crystal & case & method & remark & result \\
\hline
polar orthorhombic (Pca21) HfO$_2$ with Sc on 12.5% of the cation sites and compensating vacancies on 3.12% of the O sites & (111) film, -2% biaxial strain, Hf$_{28}$Sc$_4$O$_{62}$ SQS cell, homogeneous polarization switching with polar and spacer layers interchanged & r²SCAN+rVV10 & not checked against measurements & polarisation switching barrier 76.5 meV per formula unit; ΔE(reversed − initial), same dopant site occupancy 44.9 meV per formula unit; P$_s$ along c (ΔP/2) 50.9 μC/cm²; out-of-plane spontaneous polarisation 30.4 μC/cm² \\
wurtzite AlN co-doped with Mg (8.33% of cation sites) and Hf (8.33% of cation sites) & (0001) film, +1% biaxial strain, one Al$_{40}$Mg$_4$Hf$_4$N$_{48}$ SQS, lowest-barrier unconstrained switching path found, 48 f.u. & r²SCAN+rVV10 & not checked against measurements & polarisation switching barrier 76.5 meV per formula unit \\
Ba,Nb-codoped polar orthorhombic Hf$_{0.5}$Zr$_{0.5}$O$_2$ (Pca2₁) with 6.25% Ba and 12.5% Nb on the cation sites & zero stress, single Hf$_{13}$Zr$_{13}$Nb$_4$Ba$_2$O$_{64}$ SQS, homogeneous polarization switching via Pbcm, O ions crossing the cation planes & r²SCAN+rVV10 & not checked against measurements & polarisation switching barrier 81.6 meV per formula unit; ΔE(reversed − initial), same dopant site occupancy 1.8 meV per formula unit; P$_s$ along c (ΔP/2) 63.0 μC/cm² \\
polar orthorhombic (Pca21) Hf0.5Zr0.5O2 with Ti on 12.5% of the cation sites & (111) film at +2% biaxial strain, one quasi-random Hf14Zr14Ti4O64 cell, uniform polarization reversal with the polar and spacer layers swapping roles & r²SCAN & not checked against measurements & polarisation switching barrier 12.8 meV per formula unit; ΔE(reversed − initial), same dopant site occupancy -2.8 meV per formula unit; P$_s$ along c (ΔP/2) 31.7 μC/cm² \\
wurtzite AlN co-doped with Ca (16.7% of cation sites) and Sn (16.7% of cation sites) & cell relaxed to zero stress, single Al$_{32}$Ca$_8$Sn$_8$N$_{48}$ SQS, all units switched together via the layered hexagonal phase & r²SCAN & not checked against measurements & polarisation switching barrier 259.8 meV per formula unit; ΔE(reversed − initial), same dopant site occupancy -12.9 meV per formula unit; P$_s$ along c (ΔP/2) 119.8 μC/cm² \\
wurtzite Al$_{0.67}$Sc$_{0.33}$N co-doped with Zn (2.08% of cation sites) and Hf (2.08% of cation sites) & stress-free, single Al$_{30}$Sc$_{16}$HfZnN$_{48}$ special quasirandom structure, lowest-barrier path found without constraints for polarization reversal in 48 formula units & HSE06 on r²SCAN+rVV10 geometries & not checked against measurements; its saddle is one of uniform reversal & polarisation switching barrier 65.7 meV per formula unit \\
Ba,Ta-codoped polar orthorhombic ZrO$_2$ (Pca2₁) with 3.12% Ba and 6.25% Ta on the cation sites & stress-free, single Zr$_{29}$Ta$_2$BaO$_{64}$ special quasirandom structure, lowest-barrier path found without constraints for polarization reversal in 32 formula units & r²SCAN+rVV10 & not checked against measurements & polarisation switching barrier 32.6 meV per formula unit \\
wurtzite AlN co-doped with B (12.5% of cation sites) and Gd (12.5% of cation sites) & stress-free, single Al$_{36}$B$_6$Gd$_6$N$_{48}$ special quasirandom structure, lowest-barrier path found without constraints for polarization reversal in 48 formula units & r²SCAN+rVV10 & not checked against measurements & polarisation switching barrier 38.3 meV per formula unit \\
wurtzite AlN co-doped with Ca (8.33% of cation sites) and Ti (8.33% of cation sites) & (0001) film, -1% biaxial strain, one Al$_{40}$Ca$_4$Ti$_4$N$_{48}$ SQS, lowest-barrier unconstrained switching path found, 48 f.u. & r²SCAN+rVV10 & not checked against measurements & polarisation switching barrier 85.6 meV per formula unit \\
wz-ZnS with a cation-site Ca concentration of 4.17% & cell relaxed to zero stress, single Zn$_{46}$Ca$_2$S$_{48}$ SQS, all units switched together via the layered hexagonal phase & r²SCAN & not checked against measurements & polarisation switching barrier 316.5 meV per formula unit; ΔE(reversed − initial), same dopant site occupancy 0.0 meV per formula unit; P$_s$ along c (ΔP/2) 62.3 μC/cm² \\
wurtzite GaN with Cr on 25% of the cation sites & stress-free, one quasi-random Ga36Cr12N48 cell, lowest unconstrained path found for polarization reversal in 48 formula units & r²SCAN & not checked against measurements; a structure has almost no gap, so the k-mesh may be too coarse; an electronic state is unsure & polarisation switching barrier 101.7 meV per formula unit \\
polar orthorhombic (Pca21) HfO$_2$ with Gd on 6.25% of the cation sites and compensating vacancies on 1.56% of the O sites & (111) thin film, in-plane biaxial strain -1%, one Hf$_{30}$Gd$_2$O$_{63}$ quasirandom supercell, homogeneous ferroelectric switching with the path passing through the tetragonal polymorph & PBEsol & not checked against measurements & polarisation switching barrier 65.0 meV per formula unit; ΔE(reversed − initial), same dopant site occupancy 23.3 meV per formula unit; P$_s$ along c (ΔP/2) 51.1 μC/cm² \\
La,H-codoped polar orthorhombic ZrO$_2$ (Pca2₁) with La on 6.25% of cation sites and H on 3.12% of anion sites & zero stress, single Zr$_{30}$La$_2$O$_{62}$H$_2$ SQS, homogeneous polarization switching via the tetragonal phase & HSE06 on r²SCAN+rVV10 geometries & not checked against measurements & polarisation switching barrier 49.0 meV per formula unit \\